La2Cl3I3 (space group Amm2) was studied in HSEsol, where its calculated smallest valence-to-conduction band gap at the same k-point equals 2.710 eV. MoReTe4 (molybdenum rhenium telluride) (space group P-6m2, #187) was studied in DFT (LDA), where its electronic density of states near the Fermi level (within about 0.2 eV) equals 0.659 states/eV per atom and its max. atomic spin moment ms equals 0.034 Bohr magnetons.